{"compound": "half-Heusler DyPtBi", "method": "DFT-PBE", "average DOS within approximately ±0.2 eV of the Fermi level [states/eV per atom]": 2.683, "Fermi-surface average of vF [10⁵ m/s]": 0.571, "degree of spin polarisation around EF [%]": -91.56, "largest atomic spin magnetic moment [Bohr magnetons]": 4.743, "modulus of rigidity (Hill average) [GPa]": 30.09, "VRH Young's modulus [GPa]": 79.68}
{"compound": "ordered Zr0.5Ti0.5Si", "space_group": "#47", "method": "DFT-PBE", "average DOS within approximately ±0.2 eV of the Fermi level [states/eV per atom]": 0.520, "Fermi-surface average of vF [10⁵ m/s]": 4.416}
{"compound": "beta-LiAl", "space_group": "#227", "system": "(111) in-plane biaxial strain of +1%", "method": "LDA (VWN)", "average DOS within approximately ±0.2 eV of the Fermi level [states/eV per atom]": 0.179, "Fermi-surface average of vF [10⁵ m/s]": 5.513}
{"compound": "Pt4Pd", "space_group": "#166", "system": "(0001) in-plane biaxial strain of +1.6%", "method": "DFT-PBE", "average DOS within approximately ±0.2 eV of the Fermi level [states/eV per atom]": 1.892, "strain energy Es [meV per atom]": 7.023, "mean in-plane stress σ∥ (positive = tensile) [GPa]": 4.349}
{"compound": "TaVS5", "space_group": "I4mm", "system": "at 4 GPa", "method": "DFT-PBE", "average DOS within approximately ±0.2 eV of the Fermi level [states/eV per atom]": 0.522}
{"compound": "SnCuO2", "space_group": "#129", "method": "DFT-PBEsol", "average DOS within approximately ±0.2 eV of the Fermi level [states/eV per atom]": 0.392}
{"compound": "ordered Nb0.4Ta0.6C", "space_group": "#160", "method": "LAK", "average DOS within approximately ±0.2 eV of the Fermi level [states/eV per atom]": 0.379}
{"compound": "Zr2Ti3N5", "space_group": "I4/mmm", "system": "+0.75% biaxial strain in the (001) plane", "method": "DFT-r2SCAN", "average DOS within approximately ±0.2 eV of the Fermi level [states/eV per atom]": 0.417}
{"compound": "rutile-type RuO2", "system": "(001) in-plane biaxial strain of +2%", "method": "DFT-PBEsol", "average DOS within approximately ±0.2 eV of the Fermi level [states/eV per atom]": 0.664, "strain energy Es [meV per atom]": 9.967, "mean in-plane stress σ∥ (positive = tensile) [GPa]": 7.572}
{"compound": "LiPdGa2", "space_group": "Fm-3m", "system": "on the lattice of LiPdAl2", "method": "DFT-PBE", "average DOS within approximately ±0.2 eV of the Fermi level [states/eV per atom]": 0.234, "Fermi-surface average of vF [10⁵ m/s]": 10.47}
{"compound": "MoReS2Se2", "space_group": "#8", "system": "(100) in-plane biaxial strain of +3%", "method": "optB88-vdW", "average DOS within approximately ±0.2 eV of the Fermi level [states/eV per atom]": 0.518}
{"compound": "NbMoSe2Te2", "space_group": "#187", "method": "DFT (LDA)", "average DOS within approximately ±0.2 eV of the Fermi level [states/eV per atom]": 0.816}
{"compound": "LiInB2Si2", "space_group": "#164", "system": "P = 3 GPa", "method": "r2SCAN+D4", "average DOS within approximately ±0.2 eV of the Fermi level [states/eV per atom]": 0.211}
{"compound": "FeCoPt2", "space_group": "#225", "method": "DFT-PBEsol", "remark": "not the ground state", "average DOS within approximately ±0.2 eV of the Fermi level [states/eV per atom]": 1.451, "Fermi-surface average of vF [10⁵ m/s]": 2.471, "degree of spin polarisation around EF [%]": -82.13, "largest atomic spin magnetic moment [Bohr magnetons]": 2.991}
{"compound": "AuBiCr2O6", "space_group": "#25", "method": "DFT-PBEsol", "average DOS within approximately ±0.2 eV of the Fermi level [states/eV per atom]": 0.341, "degree of spin polarisation around EF [%]": 99.23, "largest atomic spin magnetic moment [Bohr magnetons]": 1.911}
{"compound": "TaV2NbSi4", "space_group": "Pmmm", "method": "DFT-PBE", "average DOS within approximately ±0.2 eV of the Fermi level [states/eV per atom]": 0.633}
{"compound": "PbSnNF", "system": "two-dimensional crystal, under an in-plane biaxial strain of -1.2%", "method": "WC", "remark": "doubtful: it relaxed to a cell whose proportions differ from the given one's by over 8%", "average DOS within approximately ±0.2 eV of the Fermi level [states/eV per atom]": 0.491, "strain energy Es [meV per atom]": 1.671, "mean in-plane 2D stress (positive = tensile) [N/m]": -0.619}
{"compound": "MgLuIn3Tl3", "space_group": "#115", "method": "DFT-PBEsol", "average DOS within approximately ±0.2 eV of the Fermi level [states/eV per atom]": 0.510}
{"compound": "AuAg3", "space_group": "#194", "method": "PBE+D4", "remark": "doubtful", "average DOS within approximately ±0.2 eV of the Fermi level [states/eV per atom]": 0.305}
{"compound": "La2ZnVO6", "space_group": "#123", "method": "DFT-PBEsol", "remark": "doubtful", "average DOS within approximately ±0.2 eV of the Fermi level [states/eV per atom]": 0.293}
{"compound": "K2HgSnCl6", "space_group": "P4/mmm", "method": "DFT (LDA)", "average DOS within approximately ±0.2 eV of the Fermi level [states/eV per atom]": 0.074}
{"compound": "VInAs", "space_group": "#5", "method": "DFT-r2SCAN", "average DOS within approximately ±0.2 eV of the Fermi level [states/eV per atom]": 0.539}
{"compound": "kappa-Fe3AlC", "method": "DFT-r2SCAN", "average DOS within approximately ±0.2 eV of the Fermi level [states/eV per atom]": 0.731, "degree of spin polarisation around EF [%]": -17.82, "largest atomic spin magnetic moment [Bohr magnetons]": 1.870}
{"compound": "GaAlNSb", "space_group": "#160", "method": "TPSS", "remark": "doubtful", "average DOS within approximately ±0.2 eV of the Fermi level [states/eV per atom]": 0.246, "Fermi-surface average of vF [10⁵ m/s]": 8.928}
{"compound": "PdNiGeSi", "space_group": "Pm", "method": "DFT (LDA)", "average DOS within approximately ±0.2 eV of the Fermi level [states/eV per atom]": 0.295}
{"compound": "RuNiAl2", "space_group": "#123", "method": "DFT-PBE", "average DOS within approximately ±0.2 eV of the Fermi level [states/eV per atom]": 0.351, "Fermi-surface average of vF [10⁵ m/s]": 5.280}
{"compound": "rock-salt ScAs", "space_group": "#225", "system": "(001) in-plane biaxial strain of +2%", "method": "DFT-PBE", "average DOS within approximately ±0.2 eV of the Fermi level [states/eV per atom]": 0.136, "strain energy Es [meV per atom]": 9.934, "mean in-plane stress σ∥ (positive = tensile) [GPa]": 3.740}
{"compound": "PbZnBiCl", "space_group": "#187", "system": "biaxially strained by +2% in the (0001) plane, cell otherwise fixed", "method": "rev-vdW-DF2", "average DOS within approximately ±0.2 eV of the Fermi level [states/eV per atom]": 0.285, "mean in-plane stress σ∥ (positive = tensile) [GPa]": 1.421}
{"compound": "BeZn2", "space_group": "#38", "system": "(100) in-plane biaxial strain of +1%", "method": "DFT-PBE", "average DOS within approximately ±0.2 eV of the Fermi level [states/eV per atom]": 0.208, "strain energy Es [meV per atom]": 1.124, "mean in-plane stress σ∥ (positive = tensile) [GPa]": 1.511}
{"compound": "Mo3Ag", "space_group": "#10", "method": "DFT-r2SCAN", "average DOS within approximately ±0.2 eV of the Fermi level [states/eV per atom]": 0.666}
{"compound": "D022 VPd3", "space_group": "#139", "system": "(001) in-plane biaxial strain of -2.4%", "method": "revPBE", "average DOS within approximately ±0.2 eV of the Fermi level [states/eV per atom]": 0.753, "Fermi-surface average of vF [10⁵ m/s]": 3.417, "degree of spin polarisation around EF [%]": 32.05, "largest atomic spin magnetic moment [Bohr magnetons]": 0.721}
{"compound": "AgGaTeSe", "space_group": "#6", "method": "DFT-PBEsol", "average DOS within approximately ±0.2 eV of the Fermi level [states/eV per atom]": 0.383}